{"compound": "GaN (gallium nitride)", "system": "O_N–V_N complex, charge +1, spin 1/2, about Cs symmetry, nucleus: Ga with 2 N at 1.96 Å and 1 O at 2.10 Å, with the most spin", "method": "DFT-HSE06", "quadrupole coupling eQVzz/h of ⁶⁹Ga [MHz]": 49.0, "field-gradient asymmetry η": 0.05, "net spin on the atom (in its Voronoi cell) [electrons]": 0.223, "net s spin on the atom (in its PAW sphere) [electrons]": 0.090, "net p spin on the atom (in its PAW sphere) [electrons]": 0.062, "net d spin on the atom (in its PAW sphere) [electrons]": 0.002}
{"compound": "beta-gallium oxide", "system": "Mg_Ga–S_O complex, charge 0, spin 1/2, on the O site with 3 Ga at a mean 1.91 Å and the Ga site with 6 O at a mean 2.00 Å, about C1 symmetry, nucleus: Ga with 4 O at 1.82 to 1.88 Å, 2.89 Å from the atom with the most spin", "method": "DD-PBE0 on HSE06 geometries", "remark": "this charge is never the stable one", "quadrupole coupling eQVzz/h of ⁶⁹Ga [MHz]": 17.2, "net spin on the atom (in its Voronoi cell) [electrons]": -0.004}